Computed values

Formula  Symmetry  Case  Method  Remark  Result
Pd2In  Pnma, #62  grain-boundary-free, perfectly rough surfaces (p = 0), orientationally averaged  PBEsol + a Boltzmann size-effect model  not checked against measurements; its bulk resistivity comes from a calculation that missed its lab check  thin-film resistivity at 295 K and 5 nm thickness 30.3 μΩ-cm; thin-film resistivity at 295 K and 10 nm thickness 22.6 μΩ-cm; thin-film resistivity at 295 K and 20 nm thickness 18.4 μΩ-cm; thin-film resistivity at 295 K and 50 nm thickness 15.8 μΩ-cm
Ni3Sn4  C2/m, #12  single-crystalline, (100) top surface, in-plane current with I ⟂ [010], specularity parameter p = 0 at all surfaces  r2SCAN + a Boltzmann size-effect model  not checked against measurements; its bulk resistivity comes from a calculation that missed its lab check  thin-film resistivity at 295 K and 5 nm thickness 23.7 μΩ-cm; thin-film resistivity at 295 K and 10 nm thickness 19.0 μΩ-cm; thin-film resistivity at 295 K and 20 nm thickness 16.5 μΩ-cm